Calculations on the V_O–B_Si pair in α-quartz silica (charge 0, spin 1/2, about C1 symmetry, nucleus: O with 1 B at 1.36 Å and 1 Si at 1.62 Å, 3.55 Å from the atom with the most spin) with HSE06 yield a ¹⁷O isotropic hyperfine coupling constant of -6.70 MHz, an A_dip(¹⁷O) (A∥ = A_iso + 2A_dip) of -1.52 MHz, a CQ(¹⁷O) of -5.85 MHz, a η of 0.39, a N↑ − N↓ in the atom's Voronoi cell of 0.016 electrons and a spin-up minus spin-down s occupation in the atom's PAW sphere of 0.001 electrons.